Relaxed structures from a DFT study of Mg at the coincidence interface of Ru(0001) with N-terminated TiN(111)

They can include metastable forms and reference structures, such as a clean host or a free molecule. Learned potentials proposed many of the starting structures, and made any amorphous part.

A periodic cell (MgN52Ru95Ti39), relaxed in r2SCAN with the first 42 atoms held:
187
Lattice="10.8172 0 0 -5.4086 9.368 0 0 0 21.232" pbc="T T T"
Ti 9.142 0.447 17.533
Ti 2.053 4.12 17.533
Ti -0.006 6.266 17.526
Ti 2.904 6.96 17.526
Ti -2.039 8.423 17.533
Ti 0.849 9.133 17.526
Ti 4.146 1.973 17.613
Ti 7.047 2.635 17.568
Ti -0.863 3.334 17.613
Ti 4.995 4.84 17.568
Ti -2.886 5.515 17.568
Ti 5.872 7.684 17.613
Ti 1.249 1.207 17.658
N 6.658 4.33 18.434
N 5.812 1.442 18.498
N 8.687 2.13 18.496
N 3.737 3.673 18.496
N -1.236 5.042 18.498
N 4.58 6.506 18.498
N -3.269 7.188 18.496
N 1.652 5.78 18.646
N -0.401 7.94 18.646
N 2.496 8.638 18.646
N 2.963 0.699 18.653
N 0.832 2.946 18.653
N 5.36 9.345 18.653
Ru 1.287 4.35 20.306
Ru -1.457 8.971 20.306
Ru 3.917 9.037 20.306
Ru 2.669 1.918 20.371
Ru 5.381 1.933 20.412
Ru 8.085 2.048 20.424
Ru -0.076 2.082 20.371
Ru 3.967 4.235 20.424
Ru 6.658 4.33 20.426
Ru -1.445 4.423 20.412
Ru 2.571 6.641 20.393
Ru 5.22 6.634 20.412
Ru -2.897 6.708 20.424
Ru -0.116 6.714 20.393
Ru -4.254 8.991 20.371
Ru 1.291 9.004 20.393
Ru -0.11 0.444 1.209
Ru 2.587 0.429 1.211
Ru 5.292 0.424 1.226
Ru 8.009 0.44 1.21
Ru -1.444 2.786 1.238
Ru 1.255 2.778 1.208
Ru 3.946 2.763 1.242
Ru -2.819 5.122 1.247
Ru -0.092 5.118 1.219
Ru 2.599 5.115 1.211
Ru 5.303 5.114 1.249
Ru -4.18 7.475 1.238
Ru -1.465 7.467 1.211
Ru 1.244 7.464 1.207
Ru 3.944 7.479 1.232
Ru 6.656 2.784 1.25
Ru 1.247 4.353 3.338
Ru -0.115 6.696 3.338
Ru 2.594 6.693 3.344
Ru -1.466 9.028 3.342
Ru 3.938 9.039 3.345
Ru -0.108 2.011 3.353
Ru 2.594 2.003 3.358
Ru 5.305 2.004 3.361
Ru 8.001 2.013 3.352
Ru -1.465 4.362 3.351
Ru 3.949 4.351 3.369
Ru 6.649 4.351 3.36
Ru -2.821 6.691 3.35
Ru 5.286 6.689 3.361
Ru -4.177 9.033 3.37
Ru 1.245 9.036 3.356
Ru -0.119 0.457 5.504
Ru 2.587 0.467 5.5
Ru 5.29 0.463 5.525
Ru 7.985 0.464 5.51
Ru -1.472 2.798 5.487
Ru 1.23 2.803 5.49
Ru 3.932 2.814 5.504
Ru 6.63 2.812 5.507
Ru -2.824 5.141 5.5
Ru -0.12 5.143 5.509
Ru 2.584 5.148 5.504
Ru 5.294 5.155 5.514
Ru -4.168 7.49 5.494
Ru -1.467 7.488 5.508
Ru 1.23 7.492 5.505
Ru 3.941 7.493 5.548
Ru -0.125 2.036 7.586
Ru 2.578 2.035 7.605
Ru 5.278 2.043 7.638
Ru 7.966 2.049 7.625
Ru -1.487 4.367 7.636
Ru 1.225 4.366 7.598
Ru 3.953 4.408 7.644
Ru -2.821 6.684 7.627
Ru -0.115 6.714 7.639
Ru 2.581 6.735 7.63
Ru -4.171 9.053 7.61
Ru -1.485 9.056 7.609
Ru 3.923 9.059 7.63
Ru 6.632 4.379 7.673
Ru 5.283 6.719 7.657
Ru 1.234 9.048 7.667
Ru 1.172 2.808 9.644
Ru -0.053 0.456 9.656
Ru 2.614 0.519 9.66
Ru 5.276 0.525 9.691
Ru 7.928 0.523 9.735
Ru -1.509 2.711 9.671
Ru 6.551 2.806 9.747
Ru 3.866 2.915 9.68
Ru -0.16 5.126 9.686
Ru 2.488 5.166 9.671
Ru -4.019 7.505 9.696
Ru -1.428 7.518 9.67
Ru -2.767 5.109 9.781
Ru 5.264 5.233 9.832
Ru 1.159 7.513 9.771
Mg 3.888 7.571 9.968
N 6.662 4.315 11.329
N 2.542 8.584 11.428
N 5.868 1.392 11.488
N 8.768 2.115 11.545
N -1.223 5.064 11.475
N 1.698 5.763 11.492
N 4.587 6.453 11.547
N -0.362 7.909 11.455
N 2.92 0.67 11.632
N 0.869 2.878 11.629
N 3.758 3.535 11.599
N -3.334 7.217 11.583
N 5.339 9.315 11.593
Ti 4.606 0.204 12.544
Ti 7.535 0.912 12.545
Ti -0.389 1.673 12.495
Ti 2.521 2.356 12.515
Ti 5.453 3.046 12.502
Ti 8.37 3.841 12.479
Ti 0.442 4.571 12.532
Ti 3.339 5.236 12.511
Ti 6.234 5.98 12.486
Ti -1.647 6.748 12.529
Ti -3.786 8.877 12.495
Ti 1.277 7.428 12.58
Ti 4.152 8.139 12.687
N 7.084 2.634 13.808
N -0.831 3.349 13.831
N 5.019 4.784 13.827
N -2.899 5.5 13.808
N 0.007 6.229 13.823
N 2.918 6.934 13.847
N 0.849 9.113 13.827
N 9.165 0.462 13.863
N 1.25 1.182 13.887
N 4.179 1.909 13.851
N 2.086 4.07 13.857
N 5.846 7.665 13.858
N -2.06 8.399 13.85
Ti 5.831 1.407 15.037
Ti 8.74 2.136 15.027
Ti 3.752 3.593 15.047
Ti 6.676 4.306 15.008
Ti -1.222 5.04 15.032
Ti 1.683 5.78 15.036
Ti -3.317 7.197 15.033
Ti -0.388 7.899 15.04
Ti 2.93 0.707 15.065
Ti 0.827 2.874 15.069
Ti 4.574 6.482 15.057
Ti 2.478 8.629 15.062
Ti -5.4 9.358 15.087
N 7.498 0.954 16.244
N 5.414 3.113 16.21
N 8.334 3.837 16.209
N 3.329 5.273 16.244
N 6.252 5.999 16.214
N -1.655 6.726 16.236
N 4.584 0.234 16.255
N -0.397 1.68 16.289
N 2.494 2.388 16.282
N 0.42 4.558 16.252
N 1.25 7.441 16.269
N 4.166 8.16 16.265
N -3.741 8.895 16.287

A periodic cell (MgN52Ru95Ti39), relaxed in r2SCAN with the first 42 atoms held:
187
Lattice="10.8172 0 0 -5.4086 9.368 0 0 0 21.232" pbc="T T T"
Ti 9.142 0.447 17.533
Ti 2.053 4.12 17.533
Ti -0.006 6.266 17.526
Ti 2.904 6.96 17.526
Ti -2.039 8.423 17.533
Ti 0.849 9.133 17.526
Ti 4.146 1.973 17.613
Ti 7.047 2.635 17.568
Ti -0.863 3.334 17.613
Ti 4.995 4.84 17.568
Ti -2.886 5.515 17.568
Ti 5.872 7.684 17.613
Ti 1.249 1.207 17.658
N 6.658 4.33 18.434
N 5.812 1.442 18.498
N 8.687 2.13 18.496
N 3.737 3.673 18.496
N -1.236 5.042 18.498
N 4.58 6.506 18.498
N -3.269 7.188 18.496
N 1.652 5.78 18.646
N -0.401 7.94 18.646
N 2.496 8.638 18.646
N 2.963 0.699 18.653
N 0.832 2.946 18.653
N 5.36 9.345 18.653
Ru 1.287 4.35 20.306
Ru -1.457 8.971 20.306
Ru 3.917 9.037 20.306
Ru 2.669 1.918 20.371
Ru 5.381 1.933 20.412
Ru 8.085 2.048 20.424
Ru -0.076 2.082 20.371
Ru 3.967 4.235 20.424
Ru 6.658 4.33 20.426
Ru -1.445 4.423 20.412
Ru 2.571 6.641 20.393
Ru 5.22 6.634 20.412
Ru -2.897 6.708 20.424
Ru -0.116 6.714 20.393
Ru -4.254 8.991 20.371
Ru 1.291 9.004 20.393
Ru -0.108 0.444 1.223
Ru 2.589 0.426 1.206
Ru 5.292 0.423 1.222
Ru 8.011 0.44 1.208
Ru -1.443 2.783 1.238
Ru 1.257 2.774 1.205
Ru 3.946 2.76 1.241
Ru -2.819 5.119 1.247
Ru -0.091 5.116 1.219
Ru 2.6 5.112 1.212
Ru -4.179 7.471 1.236
Ru -1.462 7.463 1.209
Ru 1.245 7.46 1.206
Ru 3.947 7.476 1.221
Ru 6.66 2.781 1.251
Ru 5.303 5.114 1.252
Ru 1.25 4.347 3.337
Ru -2.819 6.685 3.349
Ru -0.113 6.688 3.335
Ru 2.596 6.684 3.336
Ru -1.463 9.023 3.335
Ru 1.245 9.03 3.338
Ru 3.94 9.034 3.341
Ru -0.107 2.008 3.358
Ru 2.597 1.996 3.37
Ru 5.307 1.998 3.359
Ru 8.006 2.006 3.364
Ru 3.951 4.341 3.358
Ru 6.65 4.345 3.364
Ru -1.463 4.357 3.351
Ru 5.288 6.684 3.371
Ru -4.172 9.028 3.357
Ru -0.114 0.449 5.512
Ru 2.593 0.457 5.488
Ru 5.29 0.458 5.513
Ru 7.992 0.454 5.503
Ru -1.472 2.793 5.486
Ru 1.238 2.798 5.484
Ru 3.933 2.799 5.507
Ru 6.638 2.803 5.512
Ru -2.824 5.13 5.498
Ru -0.114 5.134 5.509
Ru 2.59 5.141 5.507
Ru 5.299 5.149 5.517
Ru -4.169 7.473 5.49
Ru -1.464 7.478 5.507
Ru 1.239 7.479 5.505
Ru 3.944 7.478 5.515
Ru -0.126 2.006 7.584
Ru 2.568 2.016 7.616
Ru 5.288 2.035 7.641
Ru 7.978 2.029 7.637
Ru -1.481 4.365 7.625
Ru 1.239 4.366 7.596
Ru 3.959 4.383 7.638
Ru -2.818 6.678 7.622
Ru -0.109 6.699 7.635
Ru 2.584 6.716 7.64
Ru -4.17 9.047 7.587
Ru -1.473 9.041 7.6
Ru 1.223 9.043 7.637
Ru 3.934 9.059 7.6
Ru 6.639 4.367 7.676
Ru 5.289 6.719 7.676
Ru 7.927 0.439 9.7
Ru 2.664 0.503 9.66
Ru 5.28 0.51 9.68
Ru -1.531 2.739 9.689
Ru 1.193 2.837 9.653
Ru 3.862 2.89 9.683
Ru -0.159 5.103 9.684
Ru 2.521 5.185 9.681
Ru -4.032 7.457 9.695
Ru -1.414 7.513 9.679
Ru 1.227 7.5 9.705
Mg -0.083 0.431 9.822
Ru 6.56 2.774 9.784
Ru -2.754 5.096 9.755
Ru 5.279 5.248 9.806
Ru 3.919 7.464 9.76
N 6.651 4.322 11.313
N 2.525 8.599 11.437
N 5.868 1.404 11.478
N -1.224 5.07 11.479
N 1.669 5.768 11.493
N 4.553 6.479 11.481
N -0.379 7.916 11.469
N 2.918 0.676 11.632
N 8.801 2.111 11.556
N 0.856 2.869 11.631
N 3.743 3.551 11.591
N -3.344 7.225 11.588
N 10.801 0.003 11.745
Ti 8.357 3.846 12.449
Ti 4.609 0.21 12.536
Ti 7.542 0.93 12.539
Ti 2.514 2.358 12.509
Ti 5.436 3.064 12.497
Ti 0.447 4.573 12.533
Ti 3.322 5.239 12.523
Ti 6.223 5.997 12.503
Ti -1.661 6.741 12.525
Ti -3.763 8.877 12.533
Ti -0.393 1.694 12.592
Ti 1.256 7.433 12.571
Ti 4.156 8.149 12.581
N 4.179 1.919 13.848
N 7.079 2.64 13.802
N -0.839 3.361 13.85
N 5.008 4.796 13.811
N -2.908 5.503 13.802
N 0.005 6.235 13.823
N 2.922 6.952 13.836
N 0.842 9.121 13.825
N 9.15 0.465 13.878
N 1.266 1.201 13.921
N 2.079 4.08 13.858
N 5.838 7.659 13.866
N -2.063 8.403 13.857
Ti 5.827 1.413 15.036
Ti 8.726 2.154 15.048
Ti 3.754 3.61 15.038
Ti 6.666 4.314 14.998
Ti -1.227 5.041 15.027
Ti 1.673 5.787 15.043
Ti 4.567 6.487 15.048
Ti -3.312 7.196 15.045
Ti -0.39 7.906 15.04
Ti 2.478 8.637 15.049
Ti 2.928 0.722 15.078
Ti 0.837 2.886 15.086
Ti 5.415 9.352 15.093
N 7.496 0.956 16.243
N 5.411 3.117 16.211
N 8.328 3.841 16.212
N 3.328 5.28 16.241
N 6.248 6.003 16.211
N -1.658 6.73 16.238
N 4.586 0.238 16.257
N -0.4 1.682 16.291
N 2.496 2.393 16.288
N 0.418 4.567 16.256
N 1.251 7.444 16.266
N 4.163 8.162 16.262
N -3.742 8.895 16.289

A periodic cell (MgN52Ru95Ti39), relaxed in r2SCAN with the first 42 atoms held:
187
Lattice="10.8172 0 0 -5.4086 9.368 0 0 0 21.232" pbc="T T T"
Ti 9.142 0.447 17.533
Ti 2.053 4.12 17.533
Ti -0.006 6.266 17.526
Ti 2.904 6.96 17.526
Ti -2.039 8.423 17.533
Ti 0.849 9.133 17.526
Ti 4.146 1.973 17.613
Ti 7.047 2.635 17.568
Ti -0.863 3.334 17.613
Ti 4.995 4.84 17.568
Ti -2.886 5.515 17.568
Ti 5.872 7.684 17.613
Ti 1.249 1.207 17.658
N 6.658 4.33 18.434
N 5.812 1.442 18.498
N 8.687 2.13 18.496
N 3.737 3.673 18.496
N -1.236 5.042 18.498
N 4.58 6.506 18.498
N -3.269 7.188 18.496
N 1.652 5.78 18.646
N -0.401 7.94 18.646
N 2.496 8.638 18.646
N 2.963 0.699 18.653
N 0.832 2.946 18.653
N 5.36 9.345 18.653
Ru 1.287 4.35 20.306
Ru -1.457 8.971 20.306
Ru 3.917 9.037 20.306
Ru 2.669 1.918 20.371
Ru 5.381 1.933 20.412
Ru 8.085 2.048 20.424
Ru -0.076 2.082 20.371
Ru 3.967 4.235 20.424
Ru 6.658 4.33 20.426
Ru -1.445 4.423 20.412
Ru 2.571 6.641 20.393
Ru 5.22 6.634 20.412
Ru -2.897 6.708 20.424
Ru -0.116 6.714 20.393
Ru -4.254 8.991 20.371
Ru 1.291 9.004 20.393
Ru -0.108 0.437 1.209
Ru 2.594 0.419 1.209
Ru 5.293 0.414 1.219
Ru 8.013 0.429 1.209
Ru -1.442 2.776 1.244
Ru 1.258 2.768 1.209
Ru 3.95 2.753 1.243
Ru -0.086 5.108 1.219
Ru 2.599 5.107 1.209
Ru -4.174 7.463 1.243
Ru -1.46 7.457 1.209
Ru 1.248 7.453 1.209
Ru 3.947 7.47 1.219
Ru 6.661 2.777 1.252
Ru -2.817 5.111 1.252
Ru 5.309 5.104 1.252
Ru 5.307 1.979 3.349
Ru 8.015 1.989 3.349
Ru -1.449 4.337 3.349
Ru 1.253 4.331 3.34
Ru 3.951 4.323 3.349
Ru -2.814 6.676 3.349
Ru -0.105 6.673 3.345
Ru 2.6 6.671 3.345
Ru 5.295 6.674 3.348
Ru -1.456 9.009 3.34
Ru 1.25 9.014 3.345
Ru 3.948 9.017 3.339
Ru -0.102 1.993 3.355
Ru 2.604 1.983 3.355
Ru 6.657 4.33 3.387
Ru -4.167 9.012 3.354
Ru -0.104 0.422 5.491
Ru 2.602 0.432 5.491
Ru 5.298 0.433 5.52
Ru 8.007 0.422 5.505
Ru -1.463 2.769 5.506
Ru 1.242 2.771 5.492
Ru 3.952 2.774 5.506
Ru 6.649 2.765 5.469
Ru -2.803 5.109 5.47
Ru -0.107 5.106 5.52
Ru 2.594 5.115 5.505
Ru 5.302 5.12 5.469
Ru -4.159 7.45 5.506
Ru -1.453 7.456 5.505
Ru 1.246 7.454 5.512
Ru 3.957 7.456 5.52
Ru -0.108 1.98 7.602
Ru 2.594 1.994 7.603
Ru 8.001 1.98 7.63
Ru 1.254 4.331 7.621
Ru 3.948 4.34 7.63
Ru -2.801 6.671 7.63
Ru -0.099 6.667 7.648
Ru 2.599 6.682 7.649
Ru -4.154 9.015 7.602
Ru -1.46 9.008 7.621
Ru 1.238 9.01 7.649
Ru 3.947 9.02 7.622
Ru 5.291 1.981 7.657
Ru -1.446 4.323 7.656
Mg 6.655 4.331 7.734
Ru 5.302 6.686 7.657
Ru -0.071 0.379 9.659
Ru 7.995 0.371 9.686
Ru 2.624 0.479 9.659
Ru 5.282 0.452 9.7
Ru -1.501 2.663 9.673
Ru 1.189 2.766 9.659
Ru 3.881 2.86 9.673
Ru -0.118 5.08 9.699
Ru 2.553 5.15 9.685
Ru -4.05 7.468 9.673
Ru -1.405 7.472 9.685
Ru 1.244 7.453 9.735
Ru 3.982 7.46 9.702
Ru 6.58 2.691 9.967
Ru -2.705 5.082 9.968
Ru 5.274 5.218 9.971
N 6.658 4.328 11.272
N 5.839 1.433 11.48
N -1.241 5.07 11.481
N 1.656 5.79 11.477
N 4.559 6.489 11.482
N -0.391 7.934 11.474
N 2.488 8.634 11.475
N 10.783 0.021 11.63
N 2.92 0.69 11.63
N 8.784 2.188 11.58
N 0.864 2.913 11.631
N 3.741 3.559 11.58
N -3.365 7.243 11.578
Ti 7.534 0.958 12.521
Ti -0.391 1.714 12.506
Ti 2.508 2.376 12.506
Ti 3.303 5.258 12.52
Ti -1.674 6.775 12.522
Ti -3.775 8.902 12.505
Ti 4.599 0.226 12.558
Ti 5.401 3.085 12.563
Ti 8.365 3.864 12.563
Ti 0.427 4.6 12.557
Ti 6.213 6.043 12.562
Ti 1.25 7.454 12.58
Ti 4.134 8.166 12.559
N 7.074 2.655 13.816
N 5.001 4.809 13.816
N -2.916 5.527 13.815
N -0.007 6.254 13.827
N 2.917 6.964 13.828
N 0.84 9.141 13.828
N 9.156 0.476 13.853
N 1.25 1.208 13.899
N 4.169 1.935 13.851
N -0.84 3.372 13.851
N 2.071 4.094 13.853
N 5.829 7.684 13.85
N -2.07 8.421 13.853
Ti 5.832 1.43 15.042
Ti 8.726 2.16 15.04
Ti 3.745 3.624 15.04
Ti 6.658 4.33 15.026
Ti -1.235 5.064 15.041
Ti 1.672 5.799 15.042
Ti 4.56 6.497 15.042
Ti -3.314 7.205 15.039
Ti -0.394 7.914 15.043
Ti 2.471 8.646 15.043
Ti 2.925 0.735 15.072
Ti 0.82 2.896 15.072
Ti 5.411 9.36 15.072
N 7.497 0.96 16.244
N 5.406 3.126 16.217
N 8.327 3.848 16.217
N 3.32 5.29 16.244
N 6.242 6.017 16.217
N -1.659 6.742 16.244
N 4.58 0.247 16.255
N -0.401 1.684 16.285
N 2.487 2.399 16.285
N 0.416 4.573 16.255
N 1.249 7.453 16.266
N 4.161 8.171 16.256
N -3.746 8.909 16.285

A slab (MgN52Ru96Ti39), relaxed in r2SCAN with the first 42 atoms held:
188
Lattice="10.8172 0 0 -5.4086 9.368 0 0 0 32.32" pbc="T T F"
Ti 9.144 0.447 12.426
Ti 2.055 4.119 12.426
Ti -0.004 6.265 12.419
Ti 2.906 6.959 12.419
Ti -2.037 8.423 12.426
Ti 0.85 9.132 12.419
Ti 4.148 1.972 12.506
Ti 7.049 2.635 12.461
Ti -0.861 3.333 12.506
Ti 4.997 4.84 12.461
Ti -2.885 5.514 12.461
Ti 5.874 7.683 12.506
Ti 1.251 1.207 12.551
N 6.66 4.33 13.327
N 5.814 1.442 13.391
N 8.689 2.129 13.389
N 3.739 3.672 13.389
N -1.234 5.041 13.391
N 4.582 6.506 13.391
N -3.267 7.187 13.389
N 2.965 0.698 13.546
N 0.834 2.946 13.546
N 1.654 5.78 13.539
N -0.399 7.939 13.539
N 2.498 8.637 13.539
N 5.362 9.345 13.546
Ru 1.289 4.349 15.199
Ru -1.455 8.971 15.199
Ru 3.919 9.037 15.199
Ru 2.671 1.917 15.264
Ru 5.382 1.933 15.306
Ru 8.087 2.047 15.318
Ru -0.074 2.081 15.264
Ru 3.969 4.234 15.318
Ru 6.66 4.33 15.319
Ru -1.444 4.422 15.306
Ru 2.573 6.64 15.287
Ru 5.222 6.634 15.306
Ru -2.895 6.707 15.318
Ru -0.114 6.713 15.287
Ru -4.252 8.99 15.264
Ru 1.293 9.004 15.287
Mg 1.25 1.208 5.261
N 0.059 0.059 6.461
N 2.841 0.75 6.461
N 5.809 1.443 6.488
N 8.754 2.158 6.52
N 0.851 2.814 6.461
N 3.731 3.602 6.52
N 6.659 4.33 6.489
N -1.233 5.037 6.488
N 1.662 5.758 6.483
N 4.584 6.51 6.488
N -3.325 7.23 6.52
N -0.423 7.944 6.484
N 2.512 8.657 6.484
Ti 4.564 0.245 7.25
Ti 0.427 4.559 7.25
Ti 4.168 8.187 7.25
Ti 7.47 0.961 7.27
Ti 5.419 3.132 7.273
Ti 8.317 3.856 7.273
Ti 3.336 5.312 7.271
Ti 6.241 6.003 7.273
Ti -1.647 6.717 7.271
Ti 1.25 7.453 7.25
Ti -0.478 1.706 7.409
Ti 2.546 2.455 7.409
Ti -3.726 8.83 7.409
N 0.002 6.245 8.747
N 2.921 6.975 8.747
N 0.829 9.138 8.748
N 9.17 0.487 8.773
N 4.145 1.925 8.774
N 7.069 2.651 8.771
N -0.818 3.355 8.775
N 2.075 4.077 8.773
N 5 4.815 8.771
N -2.908 5.524 8.771
N 5.834 7.71 8.775
N -2.085 8.426 8.773
N 1.25 1.207 8.851
Ti 5.799 1.434 9.921
Ti 8.721 2.155 9.949
Ti 3.745 3.631 9.95
Ti 6.659 4.33 9.896
Ti -1.22 5.033 9.92
Ti 1.677 5.785 9.909
Ti 4.581 6.522 9.921
Ti -3.306 7.203 9.95
Ti -0.406 7.917 9.909
Ti 2.481 8.655 9.909
Ti 0.011 0.008 9.98
Ti 2.909 0.734 9.981
Ti 0.832 2.88 9.98
N 4.583 0.239 11.143
N 7.488 0.96 11.125
N 5.408 3.125 11.108
N 8.329 3.848 11.108
N 0.423 4.577 11.143
N 3.326 5.297 11.125
N 6.242 6.016 11.108
N -1.654 6.732 11.125
N 1.251 7.452 11.133
N 4.155 8.174 11.143
N -0.41 1.691 11.186
N 2.499 2.404 11.186
N -3.746 8.896 11.186
Ru -0.106 0.438 17.337
Ru 2.593 0.418 17.337
Ru 5.294 0.414 17.346
Ru 8.016 0.43 17.336
Ru 1.261 2.765 17.337
Ru -0.085 5.107 17.347
Ru 2.602 5.104 17.336
Ru -1.46 7.456 17.336
Ru 1.25 7.453 17.334
Ru 3.948 7.469 17.347
Ru -1.437 2.775 17.364
Ru 3.951 2.75 17.364
Ru 6.664 2.775 17.373
Ru -2.814 5.112 17.374
Ru 5.309 5.103 17.373
Ru -4.174 7.464 17.364
Ru -0.098 1.991 19.492
Ru 2.603 1.98 19.492
Ru 5.313 1.983 19.484
Ru 8.014 1.993 19.485
Ru -1.455 4.337 19.485
Ru 1.256 4.326 19.472
Ru 3.957 4.322 19.485
Ru 6.658 4.329 19.495
Ru -2.814 6.671 19.485
Ru -0.106 6.671 19.466
Ru 2.603 6.668 19.466
Ru 5.299 6.667 19.485
Ru -4.166 9.015 19.491
Ru -1.46 9.009 19.472
Ru 1.251 9.015 19.466
Ru 3.953 9.02 19.472
Ru -0.106 0.426 21.64
Ru 2.601 0.426 21.641
Ru 5.305 0.423 21.637
Ru 8.009 0.423 21.633
Ru -1.455 2.769 21.634
Ru 1.248 2.77 21.64
Ru 3.951 2.767 21.634
Ru 6.657 2.767 21.639
Ru -2.807 5.112 21.639
Ru -0.102 5.113 21.637
Ru 2.597 5.112 21.633
Ru 5.302 5.111 21.639
Ru -4.162 7.454 21.635
Ru -1.454 7.455 21.633
Ru 1.248 7.453 21.627
Ru 3.949 7.454 21.637
Ru -0.106 1.987 23.771
Ru 2.598 1.987 23.771
Ru 5.302 1.987 23.769
Ru 8.008 1.987 23.769
Ru -1.457 4.329 23.769
Ru 1.246 4.33 23.767
Ru 3.949 4.329 23.769
Ru 6.654 4.33 23.771
Ru -2.81 6.673 23.769
Ru -0.106 6.673 23.767
Ru 2.597 6.671 23.768
Ru 5.302 6.672 23.769
Ru -4.162 9.014 23.771
Ru -1.458 9.014 23.767
Ru 1.247 9.013 23.767
Ru 3.95 9.014 23.767
Ru -0.104 0.426 25.817
Ru 2.599 0.428 25.817
Ru 5.306 0.424 25.814
Ru 8.008 0.425 25.814
Ru -1.456 2.769 25.814
Ru 1.246 2.768 25.817
Ru 3.951 2.767 25.814
Ru 6.656 2.767 25.812
Ru -2.808 5.112 25.813
Ru -0.104 5.114 25.814
Ru 2.598 5.112 25.814
Ru 5.302 5.111 25.813
Ru -4.163 7.453 25.814
Ru -1.456 7.454 25.814
Ru 1.247 7.452 25.812
Ru 3.948 7.452 25.815
